Computed values

At the transition-state theory on optB88-vdW//r²SCAN+rVV10 level, the reaction Hf(NMe2)4 → C8H23HfN4* + H* (by C-H scission; Hf(NMe2)4 = tetrakis(dimethylamido)hafnium) at a full inhibitor layer of benzenethiol (bound by PhSH → C6H5S* + ½ H2; 5.4 per nm²), less one molecule per cell, on bare Cu(111) (1.48 nm² cell, gas at 10 Pa) (remark: not checked against measurements; a higher saddle may lie on the way; a surface atom is drawn up, over an unknown barrier; an unconfirmed saddle; the inhibitors move aside, over an unknown barrier; with estimated vibrations) shows a log10(k/s⁻¹) from the adsorbed state at 250 °C of -16.6.

At the harmonic transition-state theory on optB88-vdW//rev-vdW-DF2 level, the reaction Ir(MeCp)(cod)* → Ir(cyclo[C(CH2)CHCHCHCH])(cod)* + H* on Ir(211) (cod: 1,5-cyclooctadiene) (remark: the same calculation in rev-vdW-DF2 missed its lab check on barriers) shows a base-10 logarithm of the forward reaction rate constant in s⁻¹ at 200 °C of 7.0, a base-10 logarithm of the forward reaction rate constant in s⁻¹ at 300 °C of 8.0, a base-10 logarithm of the forward reaction rate constant in s⁻¹ at 400 °C of 8.8, a log10 of the reverse rate constant in s⁻¹ at 300 °C, per site at unit coverages of -0.2 and a base-10 logarithm of the reactive sticking coefficient at 300 °C of 0.0.

According to rev-vdW-DF2, the step from cyclo[CH(O)CHCHCHCH]* and O* (initial state) to cyclo[CCHCH(O)CHCH]* and OH* (final state) on the Mo(321) facet has a length of the breaking C-H bond in the transition state of 1.54 Å, a length of the forming H-O bond in the transition state of 1.15 Å, an imaginary frequency of the transition state (magnitude, rigid slab) of 973 1/cm, a q_Bader(ads) at the TS of -2.38 e and a ZPE correction to Ea,fwd of -0.12 eV.

At the r²SCAN+rVV10 level, the reaction O-H* + Hf(NMe2)4 → O-Hf(NMe2)3* + HNMe2 (Hf(NMe2)4 = tetrakis(dimethylamido)hafnium) at a full inhibitor layer of trimethoxy(phenyl)silane (bound by SiPh(OMe)3 + H* → SiC8H11O2* + CH4O; 2.1 per nm²) on amorphous SiO2 with 4.1 OH per nm² (1.45 nm² cell) (remark: not checked against measurements; one patch of a glass that a learned potential made; the slab has a lower form) shows a reaction energy before product desorption, relative to the separated reactants of -1.44 eV and a ΔE_rxn (separated reactants → separated products) of -1.29 eV.

According to PBEsol (partly with r²SCAN force constants) + T-matrix and Boltzmann transport, silicon at an interstitial site (Siᵢ) in InAs (+2 charge state, excluding phonon scattering by free carriers) (remark: the same calculation in r2SCAN missed its lab check on dopants that give free carriers; the defect's scattering is probably a little low; the host's gap nearly or wholly closes in this functional) has a lattice thermal conductivity κL (300 K, 1e17 defects/cm³) of 20.8 W/(m·K), a phononic thermal conductivity at 300 K with 1 × 10¹⁸ defects per cubic centimeter of 20.6 W/(m·K), a lattice thermal conductivity (LTC) with 1 × 10^19 defects/cm^3 at T = 300 K of 19.2 W/(m·K), a lattice heat conductivity for 1 × 10²⁰ defects per cubic centimetre at 300 K of 13.7 W/(m·K) and a phonon thermal conductivity at 300 K and a defect density of 1 × 10²¹ cm⁻³ of 7.19 W/(m·K).

At the CCSD(T)//ωB97X-D3(BJ) level, the gas-phase electron–WFCl₃ collision process yielding the WFCl₂⁺ fragment ion, a neutral Cl atom and 2 free electrons (remark: not checked against measurements; a ground state's spin is unsure) shows a 0 K thermochemical limit for the reaction of 12.02 eV.

According to rev-vdW-DF2//r²SCAN+rVV10, the reaction MoOCl4 → MoOCl3* + Cl* at a full inhibitor layer of butanethiol (bound by BuSH → C4H9* + S* + ½ H2; 2.7 per nm²), less one molecule per cell, on bare W(110) (1.48 nm² cell) (remark: not checked against measurements; other bonds change too) has a reaction energy before product desorption, relative to the separated reactants of -5.14 eV.

At the ωB97M-V/SMD//B3LYP-D4 level, the Si-Si bond oxidation step with HO₂⁻(aq) for SiH(OH)-Si on a (100)-like edge of a ten-atom cage cluster cut from bulk Si and terminated with H (extra explicit H2O: 3, etchant: 1 mol/L, reaction type: multistep oxidation) (remark: this method missed its lab check) shows an in vacuo electronic energy contribution to the free energy of activation at 25 °C of 23.7 kJ mol⁻¹, a continuum solvation correction ΔΔG_solv to the free-energy barrier at 25 °C of 12.6 kJ mol⁻¹, a zero-point energy contribution to the Gibbs free energy of activation at 25 °C of -2.0 kJ mol⁻¹, a thermal enthalpy contribution to ΔG‡ at 25 °C of -2.6 kJ mol⁻¹ and a −TΔS‡ at 25 °C of 6.6 kJ mol⁻¹.

According to r²SCAN+rVV10, a single Ru adatom on Ag-substituted Ta(110) (Ag in 1/4 of the top layer) (remark: the added element's arrangement is assumed) has an adatom–Ta bond length (shortest) at the most stable site of 2.42 Å, a height above the topmost atom of the clean surface at the most stable adsorption site of 1.62 Å, a Bader charge at the most stable site of -0.89 e and a magnitude of the adatom's Hirshfeld magnetic moment (spin only) at the lowest-energy site of 0.00 μB.

At the r²SCAN+rVV10 level, a polar o-phase (Pca21) Hf₀.₅Zr₀.₅O₂ (011) film with 8 layers of metal ions and vacuum on both sides (c is the polar axis, cation planes alternate between Hf and Zr, added ion pairs (H⁺ on the negative surface, OH⁻ on the positive), 3 per 1×2 cell of 75 Å²) (remark: the same calculation in HSE06 missed its lab check; it may have no barrier to the lower form; sensitive to the arrangement of H; only metastable; the k-mesh can miss a band edge) shows a bulk-referenced ionization potential of the positively polarized surface of 6.84 eV and an ionization energy from the bulk VBM at the negative polar surface of 6.76 eV.

At the rev-vdW-DF2//r²SCAN+rVV10 level, the etch step (*N)2(*NH)Si(NH2) + HF(g) → (*N)2(*NH)SiF + NH3(g) (HF replacing NH2) on β-Si₃N₄(0001) surface with 6.0 NH₂ and 6.0 NH groups per nm² (1.50 nm² slab cell) (remark: r2SCAN+rVV10 missed its lab check on barriers) shows a ΔE‡ relative to the adsorbed state of 1.05 eV, an energy of the transition state relative to the isolated reactants of 0.32 eV and an energy barrier of the back reaction from the adsorbed products of 1.54 eV.

According to DFT (r2SCAN), a Ga atom (with a share of the trapped electrons; neighbours O at 1.82, 1.88 and 2.00 Å; H at 1.55 Å; nearest metal Ga at 2.76 Å; 1.55 Å from the defect) at an O vacancy holding one H (charge -1; as H on metal; the missing O was bonded to 1 In and 2 Ga; nearest metals Ga at 1.7 Å, Ga at 1.9 Å, In at 2.0 Å, In at 3.2 Å and Ga at 3.2 Å) in amorphous In-Ga oxide (In:Ga = 3:1) (remark: such values missed their lab check; a learned potential made the glass; it may ionize in a larger cell; metals trap two of the electrons, and in HSE06 such forms are almost never as stable as charge +1) has a ⁷¹Ga QCC (C_Q) of -32.2 MHz and an electric field gradient asymmetry parameter of 0.70.